Computed values

We ran r2SCAN on HSE06 geometries on the oxygen–oxygen complex (O_{i}–O_{i}) in alpha-Al2O3 (R-3c) (charge +1, spin 1/2, about C1 symmetry, nucleus: Al with 6 O at 1.77 to 1.98 Å, 1.77 Å from the atom with the most spin) and found that its aluminum-27 nuclear quadrupole coupling eQV_zz/h is -12.2 MHz and its net unpaired spin inside the atomic Voronoi polyhedron is -0.005 electrons. We ran DFT-HSE06 on the vacancy–hydrogen complex (V_{Al}–H_{i}) in wurtzite AlN (charge 0, spin 1, about Cs symmetry, nucleus: Al with 4 N at 1.87 to 1.89 Å, 1.89 Å from the atom with the most spin, mean of 2 alike) and found that its aluminum-27 nuclear quadrupole coupling eQV_zz/h is 3.75 MHz, its nuclear quadrupole coupling asymmetry η is 0.43, its net unpaired spin inside the atomic Voronoi polyhedron is 0.004 electrons, its s-projected spin magnetization within the atom's PAW sphere is -0.003 electrons, its Np↑ − Np↓ in the atom's PAW sphere is -0.003 electrons and its d contribution to the site's PAW-sphere spin magnetisation is 0.005 electrons.